Computed values

C3H6AuIN2S (P21/c) by r²SCAN+rVV10 -> average electron effective mass 2.90 m_e
BaCeAgSeS2 (Cmcm) by r²SCAN+rVV10 -> average electron effective mass 1.30 m_e